Calculated properties

| Compound | System | Functional | Remark | Result |
|---|---|---|---|---|
| H-terminated 4H-SiC(0001) with one H bonded to every topmost Si | one impact of a neutral 25 eV Ar atom, at normal incidence onto a 0 K slab, aimed 0.1 Å from the highest Si, flight line 0.10 Å from H (1.5 Å above the top) and 0.10 Å from Si (at the top), depth below the top host atom, heights above it negative | r2SCAN molecular dynamics | one trajectory, not a mean | Ek(projectile) at t = 1.2 fs 25.01 eV; Ek(projectile) at t = 7.1 fs 24.87 eV; Ek(projectile) at t = 13 fs 23.86 eV; Ek(projectile) at t = 19 fs 19.44 eV; Ek(projectile) at t = 22.4 fs 14.71 eV; Ek(projectile) at t = 26.5 fs 10.78 eV |
| Si3N4 (amorphous, with F and NH, rearranged) | one impact of a neutral 5 eV O atom, θi = 0°, b = 1.77 Å from H at +0.7 Å and 1.30 Å from N at 0 Å relative to the top, T_slab = 0 K, depth positive below the host's top atom and negative above | r2SCAN molecular dynamics | the total energy wasn't well conserved; one trajectory, not a mean; a learned potential made the glass | Ek(projectile) at t = 1.2 fs 5.06 eV; Ek(projectile) at t = 9.2 fs 5.15 eV; Ek(projectile) at t = 17.2 fs 5.03 eV; Ek(projectile) at t = 25.3 fs 4.72 eV; Ek(projectile) at t = 33.5 fs 4.83 eV; Ek(projectile) at t = 41.9 fs 1.40 eV |
| monolayer of WSe2 | one impact of a neutral 5 eV H atom, incident along the normal, on a line that passes 0.51 Å from Se at the top and 1.48 Å from W 1.7 Å below the top, slab at 0 K, depths below the host's highest atom, negative above it | r2SCAN molecular dynamics | one trajectory, not a mean | Ek(projectile) at t = 11.4 fs 4.91 eV; Ek(projectile) at t = 13.5 fs 4.99 eV; Ek(projectile) at t = 17.6 fs 4.84 eV; Ek(projectile) at t = 21.7 fs 4.93 eV; Ek(projectile) at t = 25.8 fs 4.89 eV; Ek(projectile) at t = 29.9 fs 4.86 eV |
| (100)-oriented Si slab with a 2×1 reconstruction and every dimer atom singly terminated by F | one impact of a neutral 75 eV Ar atom, perpendicular incidence, path 1.31 Å from one Si lying 2.5 Å below the top and 0.63 Å from a second Si lying 3.9 Å below the top, slab temperature 0 K, depths referenced to the highest host atom, positive downward | r2SCAN molecular dynamics | one trajectory, not a mean | Ek(projectile) at t = 21.3 fs 72.54 eV; Ek(projectile) at t = 24.8 fs 69.96 eV; Ek(projectile) at t = 39.1 fs 21.07 eV; Ek(projectile) at t = 44.2 fs 2.99 eV; Ek(projectile) at t = 208.9 fs 0.82 eV; Ek(projectile) at t = 349.6 fs 0.26 eV |
| self-supported h-BN sheet one atomic layer thick | one impact of a neutral 15 eV Ar atom, θ = 0°, impact parameters 0.71 Å to the topmost B and 0.73 Å to the topmost N, T = 0 K, depth z positive into the slab from the highest host atom, z < 0 above it | r2SCAN molecular dynamics | one trajectory, not a mean | Ek(projectile) at t = 95.3 fs 1.13 eV; Ek(projectile) at t = 122.4 fs 1.23 eV |
| fluorinated monoclinic HfO2(-111), with 18.3 F per nm² | one impact of a neutral 5 eV F atom, incident along the normal, aimed at a point 0.1 Å from the highest Hf atom, on a line that passes 0.54 Å from F 1.8 Å above the top and 0.10 Å from Hf at the top, slab at 0 K, at the moment of the greatest force on the projectile | r2SCAN molecular dynamics | the total energy wasn't well conserved; one trajectory, not a mean | kinetic energy E_kin of the bombarding particle 1.99 eV |
| bare (100) face of Si0.5Ge0.5 reconstructed into a p(2×2) pattern of tilted dimers | one impact of a neutral 15 eV Ar atom, θ = 0° from the surface normal, impact parameter b = 0.80 Å (Ge, top layer) and 1.81 Å (Ge, depth 1.5 Å), T_slab = 0 K, depth = 0 at the topmost host atom, negative above | r2SCAN molecular dynamics | one trajectory, not a mean | Ek(projectile) at t = 51.5 fs 4.65 eV; Ek(projectile) at t = 64.9 fs 5.05 eV; Ek(projectile) at t = 91.4 fs 4.54 eV; Ek(projectile) at t = 123.9 fs 2.85 eV; Ek(projectile) at t = 174.9 fs 3.42 eV; Ek(projectile) at t = 204.9 fs 3.54 eV |
| unpassivated a-Al2O3 | one impact of a neutral 50 eV Ar atom, normally incident, aimed 0.83 Å from O at depth 1.5 Å and 1.21 Å from Al at depth 1.9 Å, substrate temperature 0 K, depths relative to the highest substrate atom, negative above it | r2SCAN molecular dynamics | one trajectory, not a mean; a learned potential made the glass | Ek(projectile) at t = 26.5 fs 12.18 eV; Ek(projectile) at t = 36.1 fs 7.55 eV; Ek(projectile) at t = 70.1 fs 1.70 eV; Ek(projectile) at t = 113.7 fs 2.24 eV; Ek(projectile) at t = 217.4 fs 0.18 eV; Ek(projectile) at t = 298.7 fs 0.14 eV |
| bare TiN(100) | one impact of a neutral 25 eV Ar atom, incident along the normal, on a line that passes 0.63 Å from N at the top and 1.49 Å from Ti 0.2 Å below the top, slab at 0 K, depths below the host's highest atom, negative above it | r2SCAN molecular dynamics | one trajectory, not a mean | Ek(projectile) at t = 41.2 fs 0.64 eV; Ek(projectile) at t = 77.6 fs 1.39 eV; Ek(projectile) at t = 99.6 fs 2.14 eV; Ek(projectile) at t = 118.6 fs 2.94 eV; Ek(projectile) at t = 149.9 fs 3.93 eV; Ek(projectile) at t = 164.5 fs 4.01 eV |
| bare Cu(111) | one impact of a neutral 25 eV O atom, incident along the normal, on a line that passes 0.71 Å from Cu at the top and 1.90 Å from Cu at the top, slab at 0 K, at the moment of the greatest force on the projectile | r2SCAN molecular dynamics | the total energy wasn't well conserved; one trajectory, not a mean | kinetic energy E_kin of the bombarding particle 11.82 eV |
| two-dimensional MoS2 monolayer | one impact of a neutral 25 eV Cl atom, 0 K slab, normal-incidence trajectory whose line lies 1.44 Å and 1.89 Å from two S atoms at the top, taken at the projectile's force maximum | r2SCAN molecular dynamics | the total energy wasn't well conserved; one trajectory, not a mean | kinetic energy E_kin of the bombarding particle 14.11 eV |
| amorphous SiO2 with 4.1 nm⁻² Si-CH3 | one impact of a neutral 35 eV Ar atom, normal incidence, trajectory passing 0.98 Å from a H atom 1.2 Å above the top and 1.54 Å from a H atom 1.4 Å above the top, slab at 0 K, depth measured down from the host's highest atom, negative above it | r2SCAN molecular dynamics | the total energy wasn't well conserved; one trajectory, not a mean; a learned potential made the glass | Ek(projectile) at t = 36.3 fs 14.50 eV; Ek(projectile) at t = 40.5 fs 12.90 eV; Ek(projectile) at t = 91.6 fs 9.04 eV; Ek(projectile) at t = 221.8 fs 1.56 eV; Ek(projectile) at t = 327.3 fs 1.38 eV; Ek(projectile) at t = 485.2 fs 1.12 eV |